DFT results

| formula | symmetry | method | result |
|---|---|---|---|
| CsN3S2O4 | P21/c | r²SCAN | electron effective mass 30.00 electron masses |
| Mo5Cr | Cmmm | r²SCAN | resistivity times mean free path along worst axis 19.0 ×10⁻¹⁶ Ω m² |